Computed values

| Crystal | Space group | Case | Functional | WF [eV] |
|---|---|---|---|---|
| bismuth indium oxide BiIn2O5 | C2/c, monoclinic | (11-2) surface plane | r2SCAN | 5.76 |